Formula & Symmetry & System & Functional & Remark & Result & measured \\
\hline
GaAlN2 & Pca21 & (100) surface, 10.9 Å film & DFT-LDA & - & calculated band gap 2.18 eV & - \\
Au6AgSn5 & Pm, no. 6 & - & SOGGA & - & density of electronic states g(E) within roughly 0.4 eV on either side of the Fermi level 0.368 states/eV per atom & - \\
KNa2Sb(110) slab & Fm-3m, no. 225 & film 5.4 angstroms in thickness & HSE06 hybrid DFT & doubtful: it includes the strain energy of another functional's geometry & γ_surf 0.29 J/m² & - \\
In4Al2N5As & Cm, no. 8 & neutral nitrogen vacancy (next to 1 Al), 36 atoms/cell & HSE06 hybrid DFT & - & density of electronic states g(E) within roughly 0.4 eV on either side of the Fermi level 0.121 states/eV per atom & - \\
Y2RuIn3 & P6_3/mmc, no. 194 & - & PET-MAD-S 1.6 (machine-learned potential) & - & lowest optical phonon frequency at Γ (imaginary shown as negative) 33.33 1/cm & - \\
ordered Zr0.5Ti0.5O2 & P-42_1m, no. 113 & - & GGA-PBEsol & - & heat of formation -3.27 eV atom⁻¹ & ZrTiO4 (Pbcn): formation enthalpy = -2024.1 kJ/mol (298 K) \\
La2NSeF(010) slab & C2/m, no. 12 & film 8.1 angstroms in thickness & GGA-PBEsol & - & VBM depth below vacuum 3.91 eV & - \\
AuCu5Sn5Bi & P1 & neutral Sn vacancy (site 1 of 5), 24-atom cell & HSE06 hybrid DFT & - & density of electronic states g(E) within roughly 0.4 eV on either side of the Fermi level 0.317 states/eV per atom & - \\